First-principles data

When ZrO₂ (polar orthorhombic, Pca2_1) with Sr on 3.12% of cation sites and O-site vacancies of which 1.56% of O sites are compensating and 1.56% uncompensated (stress-free, one quasi-random Zr31SrO62 cell, single domain, axis 1 the long one and 3 along the polarization as counted from fluorite) is calculated with r2SCAN (remark: not checked against measurements), the elastic stiffness C11 is 335 GPa, the elastic stiffness C22 is 356 GPa, the elastic stiffness C33 is 355 GPa, the elastic stiffness C23 is 118 GPa, the elastic stiffness C13 is 103 GPa and the elastic stiffness C12 is 130 GPa.
When Sn-doped polar orthorhombic ZrO₂ (Pca2₁) with Sn on 6.25% of cation sites ((111) film at +2% biaxial strain, one quasi-random Zr30Sn2O64 cell, single domain, axis 1 the long one and 3 along the polarization as counted from fluorite) is calculated with PBEsol (remark: not checked against measurements), the elastic stiffness C11 is 246 GPa, the elastic stiffness C22 is 345 GPa, the elastic stiffness C33 is 345 GPa, the elastic stiffness C23 is 106 GPa, the elastic stiffness C13 is 60 GPa and the elastic stiffness C12 is 85 GPa.
We ran PBEsol on polar orthorhombic HfO₂ (space group 29) with cation-site Lu at 6.25% and compensating O vacancies on 1.56% of the O sublattice ((001) film at -2% biaxial strain, one quasi-random Hf30Lu2O63 cell, single domain, axis 1 the long one and 3 along the polarization as counted from fluorite) (remark: not checked against measurements) and found that its elastic stiffness C11 is 437 GPa, its elastic stiffness C22 is 393 GPa, its elastic stiffness C33 is 415 GPa, its elastic stiffness C23 is 149 GPa, its elastic stiffness C13 is 144 GPa and its elastic stiffness C12 is 197 GPa.
When wurtzite-type ZnO containing Sc at 8.33% of cation sites and charge-balancing cation vacancies at 4.17% of cation sites (stress-free, one quasi-random Zn42Sc4O48 cell, single domain) is calculated with HSE06 (remark: not checked against measurements), the elastic stiffness C11 is 188 GPa, the elastic stiffness C12 is 109 GPa, the elastic stiffness C13 is 87 GPa, the elastic stiffness C33 is 113 GPa and the elastic stiffness C44 is 41 GPa.